According to r²SCAN, Fe2Pt3Al [P21/m] has a net spin moment of 1.18 μB per atom.
At the r2SCAN+U+rVV10 level, CuMoO₄ (cupric molybdate) [Imma, No. 74] shows a net spin moment of 0.00 μB per atom.
According to r2SCAN+rVV10, Mo₂Se₃S₄ [C2, No. 5] has a net spin moment of 0.00 μB per atom.
According to r²SCAN, Hf₄Zr₂Sn₃N₄ [Pmm2, No. 25] has a net spin moment of 0.00 μB per atom.